Q: What does DFT-LDA give for YNi3Al4 (Im-3m) (remark: doubtful: the cell and its end members may not have kept one structure)?
A: The energy of mixing from YAl and NiAl in the Pm-3m structure is 561.4 meV/atom.